First-principles data

rev-vdW-DF2//r²SCAN+rVV10 gives the reaction Ge2H6(g) + H* → GeH3* + GeH4(g) (exchange with a surface group; the molecule's Ge atom gives one of its own H atoms to the leaving group, and takes the surface's) at a surface Si atom on H-terminated Si<sub>0.5</sub>Ge<sub>0.5</sub>(001)-(2×1), pseudomorphically strained to Si (−2.0%) (2.36 nm² simulation cell) (remark: not checked against measurements; one random arrangement of the alloy) an adsorption energy before reaction, E(adsorbed) − E(separated) of -0.34 eV, an energy of the separated products relative to the separated reactants of -0.17 eV, a reaction energy to the adsorbed product state, referenced to the separated reactants, before desorption of -0.31 eV and a desorption energy of the gaseous product of 0.14 eV.
HSE06-D3(BJ)//r²SCAN+rVV10 gives the etch step (*O)2SiF2 + H(g) → (*O)SiHF2 + *O• (H• breaking the Si-O back bond, from the Si side) on amorphous SiO<sub>2</sub> with 4.1 × 10¹⁴ F atoms/cm² (before its 1.60 Å bond breaks, one Si at the site has bonded neighbors F at 1.56, 1.58 Å and O at 1.60, 1.61 Å, simulation cell area 1.45 nm²) (remark: not checked against measurements; one patch of a glass that a learned potential made; one site of one small amorphous model; the surface is metastable, as it has a lower form) an E<sub>ads</sub> = E(surface + reactant) − E(surface) − E(reactant) of -0.01 eV and an E<sub>rxn</sub> (product minus isolated reactants) of 1.95 eV.
rev-vdW-DF2//r²SCAN+rVV10 predicts that the etch step COF2(g) → COF (on 1 N and 1 Si) + F (on 1 Si) (COF2 breaking its C-F bond) on β-Si<sub>3</sub>N<sub>4</sub>(0001) (clean surface) (lateral cell size: 1.50 nm²) (remark: not checked against measurements; the path starts from an adduct; the surface is metastable, as it has a lower form) has an E<sub>ads</sub> = E(surface + reactant) − E(surface) − E(reactant) of -2.91 eV.
RPBE//r²SCAN+rVV10 gives the reaction GaCH3(g) + NH2* → NH(GaH(CH3))* (insertion in a surface bond) at a surface Al atom on H-terminated AlN(0001) apart from the reaction site (three-quarters of the surface atoms H-terminated, an adjacent Al among them, A = 1.00 nm² per cell) (remark: not checked against measurements; an electron probably moves on adsorption; the surface has already gained unpaired spins; the surface rearranged as it relaxed) an adsorption energy before reaction, E(adsorbed) − E(separated) of -0.20 eV.
HSE06-D3(BJ)//r²SCAN+rVV10 predicts that the reaction SiHCl(g) + H* → SiH2Cl* (insertion in a surface bond) at a surface C atom at a step's edge on H-passivated 4H-SiC(0001) surface with bilayer steps (2.62 nm² simulation cell) (remark: not checked against measurements) has an adsorption energy before reaction, E(adsorbed) − E(separated) of -0.82 eV and an energy change on going from the separated reactants to the product of -2.12 eV.
HSE06-D3(BJ)//r²SCAN+rVV10 predicts that the etch step (*Si)2(*SiH)GeH + H2O2(g) → (*Si)2GeH(OH) + *SiH(OH) (H2O2 breaking the Ge-Si dimer bond; Ge in place of the reacting Si atom) on Si(100)-(2×1), with one H on each dimer atom (1.18 nm² cell) (remark: not checked against measurements) has an E<sub>ads</sub> of the reactant prior to reaction (more negative = stronger binding) of -0.21 eV and an energy change from the separated reactants to the product of -4.45 eV.
rev-vdW-DF2//r²SCAN+rVV10 gives the reaction O-H* + Zr(NMe2)4 → O-Zr(NMe2)3* + HNMe2 (first ligand exchange) on hydroxylated α-Al<sub>2</sub>O<sub>3</sub>(0001) with 15.3 bridging OH/nm² (1.37 nm² simulation cell) (remark: not checked against measurements) an adsorption energy before reaction, E(adsorbed) − E(separated) of -1.12 eV, an energy of the separated products relative to the separated reactants of -1.88 eV and a reaction energy to the adsorbed product state, referenced to the separated reactants, before desorption of -1.63 eV.
rev-vdW-DF2//r²SCAN+rVV10 gives the reaction BH3(g) → BH2* + H* (dissociative adsorption) at neighbouring atoms of two dimers in one row (bare Ge and bare Ge) on clean germanium (001) surface with a 2×1 reconstruction (2.56 nm² simulation cell) (remark: not checked against measurements) an adsorption energy before reaction, E(adsorbed) − E(separated) of -1.18 eV and an energy change on going from the separated reactants to the product of -0.96 eV.